{"compound": "Cu2O(SeO3)", "space_group": "P21/c", "method": "r2SCAN meta-GGA", "percent change in lattice parameter a per 1% change in volume": 0.16, "relative change in lattice constant b (%) for a volume expansion of 1%": 0.33, "percent c-axis strain at 1% volumetric strain": 0.43}
{"compound": "4H-germanium", "method": "r2SCAN meta-GGA", "percent change in lattice parameter a per 1% change in volume": 0.34, "percent c-axis strain at 1% volumetric strain": 0.33}
{"compound": "Sr3InCrO6 (strontium indium chromium oxide)", "space_group": "R-3c", "method": "r2SCAN+U", "percent change in lattice parameter a per 1% change in volume": 0.37, "percent c-axis strain at 1% volumetric strain": 0.26}
{"compound": "Mg2TaN3 (magnesium tantalum nitride)", "space_group": "C2/m", "method": "r2SCAN meta-GGA", "percent change in lattice parameter a per 1% change in volume": 0.32, "relative change in lattice constant b (%) for a volume expansion of 1%": 0.31, "percent c-axis strain at 1% volumetric strain": 0.38}
{"compound": "CuMgP4O12", "space_group": "C2/c", "method": "r2SCAN meta-GGA", "percent change in lattice parameter a per 1% change in volume": 0.42, "relative change in lattice constant b (%) for a volume expansion of 1%": 0.24, "percent c-axis strain at 1% volumetric strain": 0.39}
{"compound": "ThB4O8", "space_group": "C2/c", "method": "r2SCAN meta-GGA", "percent change in lattice parameter a per 1% change in volume": 0.24, "relative change in lattice constant b (%) for a volume expansion of 1%": 0.35, "percent c-axis strain at 1% volumetric strain": 0.41}
{"compound": "BeSiAsP", "space_group": "Cc", "method": "r2SCAN meta-GGA", "percent change in lattice parameter a per 1% change in volume": 0.34, "relative change in lattice constant b (%) for a volume expansion of 1%": 0.34, "percent c-axis strain at 1% volumetric strain": 0.32}
{"compound": "Ba2SrSc2O6 (barium strontium scandium oxide)", "space_group": "I4/mmm", "method": "r2SCAN meta-GGA", "percent change in lattice parameter a per 1% change in volume": 0.28, "percent c-axis strain at 1% volumetric strain": 0.43}
{"compound": "Sc3P", "space_group": "Pnma", "method": "r2SCAN meta-GGA", "percent change in lattice parameter a per 1% change in volume": 0.17, "relative change in lattice constant b (%) for a volume expansion of 1%": 0.35, "percent c-axis strain at 1% volumetric strain": 0.48}
{"compound": "boron subarsenide (B6As)", "method": "r2SCAN meta-GGA", "percent change in lattice parameter a per 1% change in volume": 0.30, "percent c-axis strain at 1% volumetric strain": 0.39}
{"compound": "BaY2O4", "space_group": "Pnma", "method": "r2SCAN meta-GGA", "percent change in lattice parameter a per 1% change in volume": 0.41, "relative change in lattice constant b (%) for a volume expansion of 1%": 0.26, "percent c-axis strain at 1% volumetric strain": 0.33}
{"compound": "MgCd2S3 (magnesium cadmium sulfide)", "space_group": "Imm2", "method": "r2SCAN meta-GGA", "percent change in lattice parameter a per 1% change in volume": 0.32, "relative change in lattice constant b (%) for a volume expansion of 1%": 0.33, "percent c-axis strain at 1% volumetric strain": 0.35}